- ScAl (Pm-3m, No. 221), interstitial fluorine, most stable site, F next to 2 Al and 4 Sc, F taken from HF with release of H2: r2SCAN+rVV10 on rescaled r2SCAN geometries (remark: not checked against measurements) heat of solution without zero-point correction -0.40 eV, solution energy including r2SCAN zero-point energy -0.48 eV
- a-In–Ga–Zn–O with cation ratio In:Ga:Zn = 1:3:2, O atom (bonded to 2 Ga and 1 Zn; 2.59 Å from the defect) at an O vacancy (charge +2; the missing O was bonded to 3 Ga; nearest metals Ga at 1.7 Å, Ga at 1.9 Å, Zn at 3.1 Å, Zn at 3.3 Å and Ga at 3.4 Å): LAK on r2SCAN geometries (remark: such values missed their lab check; a learned potential made the glass; includes a lasting rearrangement of the glass) ¹⁷O NMR quadrupolar coupling parameter C_Q 5.30 MHz